Formula & System & Theory & Remark & log10 of the ratio of the uptake rate on Cu(111) to that on SiOCH at 150 °C & log10 of the ratio of the uptake rate on Cu(111) to that on SiOCH at 250 °C & log10 of the ratio of the uptake rate on Cu(111) to that on SiOCH at 350 °C \\
\hline
pristine Cu(111) against a methylated amorphous SiO$_{2}$ model of SiOCH bearing 2.8 Si-CH$_{3}$ and 1.4 OH groups per nm² & initial uptake of bis(cyclopentadienyl)ruthenium after the inhibitor butylphosphonic acid (100 Pa; a full layer wherever it stays), at 10 Pa precursor & transition-state theory on optB88-vdW//r2SCAN+rVV10 (no better than guessing on published processes) & r2SCAN+rVV10 missed its lab check on sticking probabilities; first steps on ideal surfaces, not a film's selectivity; one patch of a glass that a learned potential made; the slab may have a lower form; this approach missed its lab check on selectivity; uptake on Cu(111) is rough & -22.4 & -18.0 & -15.0 \\